Computed values

Crystal	Space group	System	Method	Remark	me* [m_e]	experiment
C₆H₁₇AsN₂O₅	P1̄, #2	-	rVV10	doubtful: the cell isn't fully relaxed	0.96	-
rhombohedral bismuth telluride	-	under uniaxial strain of +2.4% in the [0001] direction, other dimensions fixed	rVV10	-	0.09	unstrained Bi2Te3 (tetradymite, R-3m): electron mass 0.58 m_e (density-of-states)
bismuth bromide (BiBr₃)	P2₁/c, #14	+0.5% strain applied along the [010] axis	rev-vdW-DF2	-	0.60	-
In₃Ga₃Al₄P₆As₄	Cm, #8	-	r2SCAN	-	0.14	-
scandia (Sc₂O₃)	C2/m, #12	strained +3.6% in shear between [001] and [010]	r2SCAN	-	2.58	-
Cd₂Mn₂SSe₃	P1, #1	-1.2% strain applied along the [001] axis	AK13	-	0.41	-
Na₂YBiTe₄	P2/m, #10	-	vdW-DF-C09	-	0.19	-
C₁₈H₁₂P₄	P1̄, #2	1 GPa	rVV10	-	0.69	-